- H3PO4-mediated Si–O bond scission in the SiO2 model cluster SiF3-OSi(OH)3 in water, 6 additional explicit water molecules, 1 M etchant, associative mechanism: r2SCAN-D4/SMD//B3LYP-D4 (remark: this method missed its lab check) free-energy change at 25 °C on going from the separated reactants to the fourth transition state (in which Si–O breaks and H is transferred) 33.5 kJ/mol, relative Gibbs energy of the post-reaction complex (25 °C, separated reactants as zero) 11.3 kJ/mol
- hydrolysis of the Si–O bond in SiF3-OHf(OH)3 (hafnium silicate cluster model) by water in aqueous solution, associative route in pure H₂O, 3 explicit waters in addition to the reactants: ωB97M-V/C-PCM//B3LYP-D4 (remark: this method missed its lab check; in ωB97M-V/SMD it lies below a neighboring minimum, so is no barrier from that side; includes the metal's uptake of water; the metal may hold too few waters; forms with a further bridge, which can be much lower, were left out) free energy of the H-transfer transition state TS4 relative to the isolated reactants at 25 °C -47.3 kJ/mol